DFT results

According to HSE06, a Sb-for-Ge substitution in manganese metagermanate (MnGeO₃) (C2/c, #15) (1/8 substitution) (remark: not the ground state) has a calculated gap between the highest occupied and lowest unoccupied levels of 1.395 eV, a net spin magnetic moment per cell of 39 μ_B and a max. atomic spin moment ms of 4.395 μ_B.
At the optPBE-vdW level, the (101̄0) facet of In₃Ag₂RhLa₃ (P6̄2m, #189) (19.5-Å-thick slab) shows a calculated band-gap energy of 0.00 eV.
According to MVS, the (101̄1) facet of Mo₂V₃Nb₂ (R3̄m, #166) (11.2-Å-thick slab) has a vacuum work function of 3.72 eV.
According to r2SCAN, a W-for-Ta substitution in Ta₂HfK₃O₉ (P3̄m1, #164) (1/6 substitution) (remark: doubtful) has a substitution energy E_sub of 0.47 eV.
According to r2SCAN, a Li-for-Au substitution (site 2 of 2) in AgAu₆Mg (P6̄m2, #187) (1/18 substitution) has a D(E) averaged from about 0.4 eV below to about 0.4 eV above EF of 0.276 states/eV per atom.
According to PBEsol, a (110) slab of PdPtSc₂ (thickness ≈ 9 Å) has a cell parameter a of 4.612 Å, a lattice constant b of 6.522 Å, an average distance from each atom to its closest neighbor of 2.727 Å and a thickness d from the bottommost to the topmost atom of 6.973 Å.
At the HSE06 level, Ru₆WTa (P4/mmm, #123) shows a D(E) averaged from about 0.4 eV below to about 0.4 eV above EF of 0.808 states/eV per atom.
According to HSEsol, Al₃Nb₂Hf₄C₃ (C2/c, #15) has a D(E) averaged from about 0.4 eV below to about 0.4 eV above EF of 0.271 states/eV per atom.
At the WC level, MoHfAs (P31m, #157) shows a D(E) averaged from about 0.4 eV below to about 0.4 eV above EF of 0.438 states/eV per atom.
According to RS-DDH, a P-for-N substitution in Ba₄N₂FBr (R3̄m, #166) (1/8 substitution) has a calculated maximum bandgap in the neighbourhood of the Fermi energy of 2.253 eV and a calculated gap between the highest occupied and lowest unoccupied levels of 2.253 eV.
According to HSEsol, Re₂Lu (P6₃/mmc, #194) has a calculated band-gap energy of 0.00 eV.
According to r²SCAN+rVV10, a sheet of BaV2F12 (P1) (2 layers) has a cleavage energy Ecl of 0.17 J/m^2.
According to HSE06, a Sr-for-K substitution in Fe₂K₂Rb₄O₅ (Cm, #8) (1/4 substitution) (remark: doubtful: the moment doesn't fit the electron count, so bands are partly filled on this k-mesh) has a calculated maximum bandgap in the neighbourhood of the Fermi energy of 2.376 eV, a calculated gap between the highest occupied and lowest unoccupied levels of 0.000 eV, a net spin magnetic moment per cell of 0.750 μ_B and a max. atomic spin moment ms of 3.553 μ_B.
According to optB88-vdW, Ta substituting for Hf in Mg2Hf2Pt3 (R-3m) (1 in 8) has a D(E) averaged from about 0.4 eV below to about 0.4 eV above EF of 0.479 states/eV per atom.
At the HISS level, InPtMg (F4̄3m, #216) shows a calculated band-gap energy of 0.00 eV.
At the DSH level, Cd2SSe (Pm) shows a calculated maximum bandgap in the neighbourhood of the Fermi energy of 2.064 eV and a calculated gap between the highest occupied and lowest unoccupied levels of 2.064 eV.
According to MGGAC, the (100) facet of ZrPdAs₂ (P4/nmm, #129) (7.7-Å-thick slab) has a vacuum work function of 4.79 eV.
According to r²SCAN+SOC, a Nb-for-vanadium substitution in Cr3Si-type NiV₃ (1/24 substitution) has a D(E) averaged from about 0.4 eV below to about 0.4 eV above EF of 1.265 states/eV per atom.
At the HSE06 level, a Nb-for-Ta substitution in TaTi₂Si₆ (C222, #21) (1/4 substitution) shows a D(E) averaged from about 0.4 eV below to about 0.4 eV above EF of 0.241 states/eV per atom.
According to HSE06, the (110) surface of CrRh (P4/mmm) (7.4 Å film) has a calculated band-gap energy of 0.00 eV.
At the r2SCAN level, Sn₂Ru (I4/mcm, #140) shows a D(E) averaged from about 0.4 eV below to about 0.4 eV above EF of 0.609 states/eV per atom.
According to HSE03, the (101) facet of PdRh₄Ta₅ (P4/mmm, #123) (11.2-Å-thick slab) (remark: doubtful: it includes the strain energy of another functional's geometry) has a surface formation energy of 2.72 J/m^2.
According to HSE06, the (0001) facet of iridium (Ir) (P6₃/mmc, #194) (6.6-Å-thick slab) has a calculated band-gap energy of 0.00 eV. Experiment gives bulk Ir (fcc, Fm-3m) a band gap of 0 eV (a metal, no gap).
According to HSE06, the (001) facet of Pd₄PtRh (C2/m, #12) (8.4-Å-thick slab) has a D(E) averaged from about 0.2 eV below to about 0.2 eV above EF of 1.145 states/eV per atom.
At the r2SCAN level, O substituting for N (next to 3 Hf and 3 Mo) in HfZrMoN3 (P63mc) (1 in 24) shows a substitution energy E_sub of -1.43 eV.
According to PBEsol, Cr₂₁VNb₂ (C2/m, #12) has a D(E) averaged from about 0.4 eV below to about 0.4 eV above EF of 0.674 states/eV per atom, an isotropic shear modulus μ (Hill approximation) of 116.1 GPa, a Young's modulus E in the Hill approximation of 303.6 GPa, a maximum zone-centre vibrational frequency of the computational cell of 350.7 cm⁻¹, a formation energy referenced to the P4/mmm phases of VCr₇ and NbCr₇ of 2.858 meV atom⁻¹ and a ν (Hill average) of 0.308.
According to rVV10, Mg2Al2S2Se3 (P-3m1) (remark: without LO-TO splitting) has a highest Γ-point phonon frequency of 545 cm⁻¹.
According to r²SCAN+rVV10, a neutral Co vacancy in LaCoN3 (C2/m) (30-atom cell, from the pure elements) (remark: doubtful: it includes the strain energy of another functional's geometry) has a formation enthalpy of 1.05 eV.
At the PET-OMat-S (machine-learned potential) level, a Hf-for-Sc substitution in ScSrSb (I4/mmm, #139) (1/10 substitution) shows a substitution energy E_sub of 0.87 eV.
At the r2SCAN level, Ta5W4Al (P4/mmm) shows a ΔEf of -0.13 eV per atom.
At the HSE06 level, the (112̄0) facet of Al₆Cu₂CoRh (P3m1, #156) (6.1-Å-thick slab) (remark: doubtful: it includes the strain energy of another functional's geometry) shows a surface formation energy of 1.61 J/m^2.
According to r2SCAN, a Pt-for-Bi substitution in rhombohedral dibismuth triselenide (R3̄m, #166) (1/14 substitution) (remark: doubtful: it includes the strain energy of another functional's geometry) has a substitution energy E_sub of 1.48 eV.